* La$_2$BiSe (R-3m): r²SCAN+rVV10 mean Bader atomic volume of lanthanum 24.5 Å3, mean Bader atomic volume of bismuth 44.6 Å3, mean Bader atomic volume of selenium 34.9 Å3
* Ca3Pd4Ge4 (I-43m): r2SCAN intraband plasma frequency 3.66 eV, √⟨v_F²⟩ 4.88 ×10⁵ m/s, ρ$_0$ × λ 18.8 ×10⁻¹⁶ Ω m²
* IrF3 (C2/m): r²SCAN with spin–orbit coupling valence-band spin splitting 0.00 meV, valence-band spin-splitting coefficient α 0.00 eV Å, CB spin splitting 0.00 meV, conduction-band spin-splitting constant α 0.00 eV Å
* BaNiIrO$_6$ (P312): r²SCAN+U 5p orbital population per Ba atom (occupied states) 5.9, centroid of the occupied Ba 5p PDOS (E$_{VBM}$ = 0) -10.97 eV, 3d orbital population per Ni atom (occupied states) 7.9, centroid of the occupied Ni 3d PDOS (E$_{VBM}$ = 0) -4.23 eV, 5d orbital population per Ir atom (occupied states) 6.0, centroid of the occupied Ir 5d PDOS (E$_{VBM}$ = 0) -4.94 eV
* LiSr$_2$Fe$_2$N$_3$ (C2/c): r2SCAN 3d orbital population per Fe atom (occupied states) 6.4, centroid of the occupied Fe 3d PDOS (E$_{VBM}$ = 0) -3.17 eV, 2p orbital population per N atom (occupied states) 4.5, centroid of the occupied N 2p PDOS (E$_{VBM}$ = 0) -3.60 eV
* CoSnSb (Pmn2$_1$): r2SCAN intraband plasma frequency 3.28 eV, √⟨v_F²⟩ 4.39 ×10⁵ m/s, ρ$_0$ × λ 21.3 ×10⁻¹⁶ Ω m², minimum plasma frequency 2.88 eV, ħω_p (max) 3.97 eV, product of bulk resistivity and mean free path (ρ$_{0λ}$) along the optimal axis 15.5 ×10⁻¹⁶ Ω m²
* Na3ReO5 (P3121): r2SCAN hole effective mass along the c axis 9.8 m_0
* C$_{22}$H$_{36}$N$_6$NiO$_2$S$_4$ (P-1): r²SCAN+rVV10 V$_{zz}$ at the Ni nucleus -16.0 ×10²¹ V/m², (V$_{xx}$ − V$_{yy}$)/V$_{zz}$ at the Ni site 0.27, absolute value of the nuclear quadrupole coupling constant of nickel 62.8 MHz, position of the highest-frequency peak in the nickel NQR spectrum 31.7 MHz, V$_{zz}$ at the O nucleus -12.5 ×10²¹ V/m², (V$_{xx}$ − V$_{yy}$)/V$_{zz}$ at the O site 0.53
* La$_5$S$_7$ (C2/m): r²SCAN+rVV10 CIELAB lightness L* 50, CIELAB red-green coordinate a* -2, CIELAB b* (+ yellow, − blue) -5, colour coordinate C* (CIELAB) 5
* Ba$_4$AgSe$_3$ (Pmmm): r²SCAN+rVV10 shortest Ba–Se bond length 3.26 Å, shortest Ag–Ba bond length 3.31 Å
* Hf$_3$Nb$_3$Ru$_{10}$B$_4$ (Amm2): r2SCAN ρλ along the worst axis 53.3 ×10⁻¹⁶ Ω m²
* P$_2$H (C2/m): r²SCAN+rVV10 conduction-band effective mass 0.45 m_0
* Sc4GaAl3 (R-3m): r2SCAN imaginary dielectric function ε$_2$ (interband only) at 3 eV 15, imaginary dielectric function ε$_2$ (interband only) at 5 eV 6.1
* La$_3$Sn$_4$Bi (I4/mcm): r2SCAN compression modulus 55 GPa
* LaY2Pd9 (P4/mmm): r2SCAN V$_{zz}$ at the La nucleus -1.57 ×10²¹ V/m², (V$_{xx}$ − V$_{yy}$)/V$_{zz}$ at the La site 0.00, absolute value of the nuclear quadrupole coupling constant of lanthanum 7.83 MHz, position of the highest-frequency peak in the lanthanum NQR spectrum 1.68 MHz, V$_{zz}$ at the Y nucleus 0.01 ×10²¹ V/m²
* Ga$_2$Ge$_2$O$_7$ (C2/m): r2SCAN m*$_{DOS}$ (electrons) 0.29 m_0, N$_C$ (300 K) 3.8e+18 per cm³, energy distance from the lowest conduction band to the next 3.89 eV, m$_h$* 2.5 m_0, m$_{dh}$* 4.4 m_0, effective density of states in the valence band at room temperature 2.3e+20 per cm³
* Hf$_2$IrGa (P2$_1$/m): r2SCAN shortest Ir–Ga bond length 2.72 Å, shortest Hf–Ir bond length 2.75 Å
* Ti$_8$NiCu$_3$ (P4/mmm): r2SCAN V$_{zz}$ at the Ni nucleus -1.47 ×10²¹ V/m², (V$_{xx}$ − V$_{yy}$)/V$_{zz}$ at the Ni site 0.00, absolute value of the nuclear quadrupole coupling constant of nickel 5.77 MHz, position of the highest-frequency peak in the nickel NQR spectrum 2.89 MHz
* Hf2Zn3In3 (Pmmm): r2SCAN elastic constant C$_{11}$ 174 GPa, elastic constant C$_{12}$ 63.7 GPa, elastic constant C$_{13}$ 62.2 GPa, elastic constant C$_{22}$ 179 GPa, elastic constant C$_{23}$ 66.8 GPa, elastic constant C$_{33}$ 181 GPa
* Sc3As2 (Pnma): r2SCAN 3d orbital population per Sc atom (occupied states) 1.9, Sc 3d-band center vs. E$_F$ (occupied states) -2.00 eV, 4s orbital population per As atom (occupied states) 1.6, As 4s-band center vs. E$_F$ (occupied states) -11.38 eV, 4p orbital population per As atom (occupied states) 4.1, As 4p-band center vs. E$_F$ (occupied states) -3.36 eV
* Pt$_2$IrS$_6$ (C2/m): r²SCAN+rVV10 DOS at the Fermi level (SOC included) 0.44 per eV per atom, atomisation energy per atom including spin-orbit effects 4.44 eV atom⁻¹
* YMg$_2$Au$_2$Ga$_2$ (R-3m): r2SCAN shortest Au–Ga bond length 2.58 Å, shortest Mg–Au bond length 2.83 Å, shortest Y–Ga bond length 3.09 Å
* BaYb$_2$CoO$_5$ (Pnma): r²SCAN+U calculated direct gap E$_g$^dir 0.44 eV, calculated SOC-corrected band gap 0.18 eV
* Ti$_4$PdZn$_3$ (Pmma): r2SCAN mean Bader atomic volume of titanium 12.0 Å3, mean Bader atomic volume of palladium 22.2 Å3, mean Bader atomic volume of zinc 17.8 Å3